| formula | space group | functional | result |
|---|---|---|---|
| silver bismuth diselenide (AgBiSe2) | I4_1/amd, no. 141 | r²SCAN+rVV10 | Ag–Se nearest-neighbor distance 2.90 Å; Bi–Se nearest-neighbor distance 2.90 Å |
| Sr6Si2O | P21/c | r2SCAN meta-GGA | Sr–O nearest-neighbor distance 2.59 Å; Sr–Si nearest-neighbor distance 3.15 Å |
| AlSe | R-3m | r²SCAN+rVV10 | Al–Se nearest-neighbor distance 2.45 Å |
| SrAu2P | I-4m2, no. 119 | r2SCAN meta-GGA | Au–P nearest-neighbor distance 2.40 Å; Sr–P nearest-neighbor distance 3.25 Å |